Calculated properties

Calculations on MgCdHg2S4 (I-42m) with PBEsol (remark: doubtful) yield a static ε_r of 13.6.

Calculations on CaBi2SnO6 (R3) (-0.5% uniaxial strain along [11-20]) with PBEsol yield a static ε_r of 36.3.

Calculations on B1 BaO (+1.2% biaxial strain in the (001) plane) with LDA yield a static ε_r of 113.0. Experimentally, unstrained BaO (Fm-3m) has a static permittivity of 34 (298 K).

With PBEsol, we obtain for BeHgZnS3 (Imm2) (-1.5% biaxial strain in the (100) plane) (remark: doubtful) a static ε_r of 13.0.

With r2SCAN, we obtain for LiAg3TiSe3S (R3m) a static ε_r of 15.1.

Calculations on ScVO4 (Cmcm) with PBEsol yield a static ε_r of 14.4.

Calculations on BaCaZnS3 (Cmcm) with r2SCAN yield a static ε_r of 12.0.

With r2SCAN, we obtain for BeMg3Se4 (I-42m) (on the lattice of BeMg3S4) a static ε_r of 6.4.